Calculated properties

TaNiSr2O6 in I4/m, tetragonal, Na(Sr), 1 out of 8
functional: r²SCAN
lattice parameter along the a axis: 5.473 Å
lattice parameter c: 7.872 Å
average distance from the dopant site to its 12 nearest neighbors: 2.780 Å
relative variation of the volume per atom: -1.648 %